| compound | space group | system | functional | remark | result |
|---|---|---|---|---|---|
| N at the Σ5(001) twist GB in fcc Rh | - | interstitial occupancy, solute areal density of 1.38×10¹⁴ cm⁻² | r²SCAN + Landauer transport | this method missed its lab check on pure metals' clean boundaries; may not be converged | solute contribution to the specific grain boundary resistance 0.031 fΩ m²; specific resistance (resistance × area) 0.429 fΩ m²; mean reflection coefficient for electrons 50.5 %; ballistic Landauer conductance per unit area 1.178 ×10¹⁵ S/m² |
| gaseous GaF3(SMe2) | - | - | PBE0-D3(BJ) | - | permanent dipole moment 6.62 D; E(HOMO) -8.86 eV; computed HOMO/LUMO gap, ΔE_H-L 8.01 eV; E_ZPE 220.9 kJ mol⁻¹; S°_298 429 J/(mol K); harmonic frequency of the strongest IR band 676 cm^-1 |
| bare Ru(0001) | - | reaction Ru(chd)(CO)3 → C9H7O3Ru* + H* (by C-H scission; Ru(chd)(CO)3 = tricarbonyl(1,3-cyclohexadiene)ruthenium) at a full inhibitor layer of acetic acid (bound by AcOH → C2H3O2* + ½ H2; 7.6 per nm²), 1.57 nm² cell | rev-vdW-DF2//r²SCAN+rVV10 | not checked against measurements; a surface atom is drawn up, over an unknown barrier; from a constrained structure, not a true saddle; the inhibitors move aside, over an unknown barrier | apparent barrier (transition state vs. separated reactants) 5.69 eV; activation barrier relative to the adsorbed state 6.08 eV; change in transition-state energy on inhibition, inhibited minus uninhibited, most favourable site on each surface 8.09 eV |
| gaseous WSF2 | - | name: difluorosulfidotungsten | B2GP-PLYP-D3(BJ)//ωB97X-D3(BJ) | not checked against measurements | vertical electron affinity (VEA) 1.23 eV; AEA 1.57 eV; VDE (anion) 2.13 eV |
| gaseous YCl3(NCMe) | - | name: (acetonitrile)trichloroyttrium | ωB97M-V//ωB97X-D3(BJ) | not checked against measurements | vertical IP 10.62 eV; adiabatic ionisation potential (AIP) 9.61 eV; vertical electron affinity (VEA) 0.20 eV; AEA 1.31 eV; VDE (anion) 2.86 eV |
| cubic Cu | Fm3̄m, no. 225 | substitutional Al on the Cu site at the 1/2⟨110⟩ 60° dislocation, 1/2⟨110⟩(111) slip system, dislocation line along ⟨110⟩, one defect every 7.6 Å along the dislocation | PBEsol | - | Al nearest-neighbour distance at the dislocation core 2.46 Å; Löwdin charge on Al at the dislocation core -1.26 e; distance of the lowest-energy site from the dislocation core centre 3.5 Å; excess Voronoi cell volume at its preferred segregation site in the solute-free core 5.9 % |
| reaction Al(CH3CH(CH2)CH3)3* + TiCpCl3* → Al(CH3CH(CH2)CH3)3Cl* + TiCpCl2* on Al-terminated Al3Ti(110) | - | - | harmonic transition-state theory on RPBE//rev-vdW-DF2 | only an estimate, as no saddle converged | log10(k_f/s⁻¹) at 200 °C, per site at unit coverages 3.5; log10(k_f/s⁻¹) at 300 °C, per site at unit coverages 4.9; log10(k_f/s⁻¹) at 400 °C, per site at unit coverages 5.9; log10 of the reverse rate constant in s⁻¹ at 300 °C, per site at unit coverages -1.3 |
| the aqueous cleavage of the Si-O bond of Si(OH)3-OSiH3 (a cluster model of SiO2) by water | - | 1 further explicit water, in pure water, associative path | LC-ωPBE-D3(BJ)/SMD//B3LYP-D4 | this method missed its lab check; the change with temperature is unreliable | common logarithm of the transition-state theory (TST) rate per bond per second in pure water at 80 °C -5.2; common logarithm of the transition-state theory (TST) rate per bond per second in pure water at 160 °C -3.5 |